crystal & system & method & remark & result \\
\hline
wurtzite AlN alloyed with Ca and Sn at 25% and 25% of the cation sites, respectively & zero external stress, random alloy modelled by one Al$_{24}$Ca$_{12}$Sn$_{12}$N$_{48}$ SQS, no domain walls & r²SCAN+rVV10 & not checked against measurements & elastic constant C11 235 GPa; elastic constant C12 112 GPa; elastic constant C13 100 GPa; elastic constant C33 217 GPa; elastic constant C44 68 GPa \\
polar orthorhombic (Pca21) Hf0.5Zr0.5O2 with uncompensated vacancies on 3.12% of the O sites & (001) film at -2% biaxial strain, one quasi-random Hf16Zr16O62 cell, single domain, axis 1 the long one and 3 along the polarization as counted from fluorite & r²SCAN+rVV10 & not checked against measurements & elastic constant C11 447 GPa; elastic constant C22 393 GPa; elastic constant C33 388 GPa; elastic constant C23 142 GPa; elastic constant C13 139 GPa; elastic constant C12 201 GPa \\
polar orthorhombic (Pca21) HfO2 with Ba on 6.25% of the cation sites and compensating vacancies on 3.12% of the O sites & (001) film at -2% biaxial strain, one quasi-random Hf30Ba2O62 cell, single domain, axis 1 the long one and 3 along the polarization as counted from fluorite & GGA-PBEsol & not checked against measurements & elastic constant C11 402 GPa; elastic constant C22 328 GPa; elastic constant C33 360 GPa; elastic constant C23 125 GPa; elastic constant C13 129 GPa; elastic constant C12 168 GPa \\
cation-deficient wurtzite Zn$_{0.67}$Mg$_{0.33}$O with 2.08% of cation sites vacant to compensate Ga on 4.17% of cation sites & zero external stress, random alloy modelled by one Zn$_{29}$Mg$_{16}$Ga$_{2}$O$_{48}$ SQS, no domain walls & HSE & not checked against measurements & elastic constant C11 201 GPa; elastic constant C12 108 GPa; elastic constant C13 94 GPa; elastic constant C33 183 GPa; elastic constant C44 46 GPa \\
wurtzite ZnO alloyed with Na and In at 25% and 25% of the cation sites, respectively & zero external stress, random alloy modelled by one Zn$_{24}$Na$_{12}$In$_{12}$O$_{48}$ SQS, no domain walls & HSE & not checked against measurements & elastic constant C11 134 GPa; elastic constant C12 78 GPa; elastic constant C13 69 GPa; elastic constant C33 97 GPa; elastic constant C44 34 GPa \\
cation-deficient wurtzite ZnO with 6.25% of cation sites vacant to compensate Y on 12.5% of cation sites & zero external stress, random alloy modelled by one Zn$_{39}$Y$_{6}$O$_{48}$ SQS, no domain walls & DFT-LDA & not checked against measurements & elastic constant C11 168 GPa; elastic constant C12 105 GPa; elastic constant C13 93 GPa; elastic constant C33 193 GPa; elastic constant C44 32 GPa \\
polar orthorhombic (Pca21) HfO2 with Al on 12.5% of the cation sites and Mo on 6.25% of the cation sites & stress-free, one quasi-random Hf26Al4Mo2O64 cell, single domain, axis 1 the long one and 3 along the polarization as counted from fluorite & DFT-LDA & not checked against measurements & elastic constant C11 301 GPa; elastic constant C22 362 GPa; elastic constant C33 370 GPa; elastic constant C23 114 GPa; elastic constant C13 78 GPa; elastic constant C12 104 GPa \\
wurtzite GaN alloyed with Be and Ge at 12.5% and 12.5% of the cation sites, respectively & zero external stress, random alloy modelled by one Ga$_{36}$Be$_{6}$Ge$_{6}$N$_{48}$ SQS, no domain walls & r²SCAN+rVV10 & not checked against measurements & elastic constant C11 369 GPa; elastic constant C12 130 GPa; elastic constant C13 94 GPa; elastic constant C33 396 GPa; elastic constant C44 101 GPa \\
ZrO$_{2}$:(La,Cl) in the polar Pca2₁ phase, 6.25% cation-site La and 3.12% anion-site Cl & stress-free, one Zr$_{30}$La$_{2}$O$_{62}$Cl$_{2}$ SQS, monodomain, 1 = long axis, 3 = polarization direction with fluorite as the nonpolar reference & r²SCAN & not checked against measurements & elastic constant C11 306 GPa; elastic constant C22 340 GPa; elastic constant C33 331 GPa; elastic constant C23 110 GPa; elastic constant C13 84 GPa; elastic constant C12 121 GPa \\
cation-deficient wurtzite Zn$_{0.67}$Mg$_{0.33}$O with 2.08% of cation sites vacant to compensate Si on 2.08% of cation sites & zero external stress, random alloy modelled by one Zn$_{30}$Mg$_{16}$SiO$_{48}$ SQS, no domain walls & DFT-LDA & not checked against measurements & elastic constant C11 194 GPa; elastic constant C12 113 GPa; elastic constant C13 104 GPa; elastic constant C33 189 GPa; elastic constant C44 40 GPa \\
wurtzite Al$_{0.67}$Sc$_{0.33}$N alloyed with Mg and Si at 2.08% and 2.08% of the cation sites, respectively & zero external stress, random alloy modelled by one Al$_{30}$Sc$_{16}$SiMgN$_{48}$ SQS, no domain walls & HSE & not checked against measurements & elastic constant C11 313 GPa; elastic constant C12 147 GPa; elastic constant C13 133 GPa; elastic constant C33 208 GPa; elastic constant C44 103 GPa \\